Formula	Space group	Case	Theory	Remark	Result	observed
rutile VO2	P42/mnm	(100) surface, 6.9 Å film	PBEsol	doubtful	E$_{vac}$ − E$_{F}$ 5.64 eV	VO2 (P21/c): work function 4.81 eV
monoclinic ordered In$_{0.375}$Al$_{0.625}$P	Cm	-	HSE06@PBE	-	computed largest energy gap near the Fermi level 2.172 eV; computed E$_{LUMO}$ − E$_{HOMO}$ 2.172 eV	-
cubic rubidium fluoride (001) surface	Fm-3m	5.5 Å thin film	PBE	-	surface energy 0.15 J/m^2	-
tetragonal AsIn$_{3}$P$_{2}$	I4/mmm	-	PBEsol	-	compression modulus 81 GPa	-
α-SnS	Pnma	(110) surface, 7.6 Å film	PBE	-	E$_{vac}$ − E$_{CBM}$ 4.06 eV	SnS (Pnma): electron affinity 3.65 eV (single crystal, 300 K, XPS and IPES)
triclinic C$_{4}$Ge$_{2}$Si$_{5}$Sn	P1	neutral native Si interstitial, 24-atom cell, μ$_{i}$ = μ$_{i}$(pure element)	rev-vdW-DF2	-	formation enthalpy 3.26 eV	-
cubic ordered Ge$_{0.125}$Sn$_{0.875}$	P-43m	substitutional In impurity at the Ge site, 1 out of 4	r2SCAN	-	DOS within ~0.4 eV of E$_{F}$ 0.116 states/eV per atom	-
tetragonal BrCa$_{2}$Cl$_{5}$Cs$_{2}$	I4/mmm	-	PBE	doubtful: the cell and its end members may not have kept one structure	ΔH$_{mix}$ relative to CsCaBr$_{3}$ (Pm-3m) and CsCaCl$_{3}$ (Pm-3m) 2.128 meV per atom	-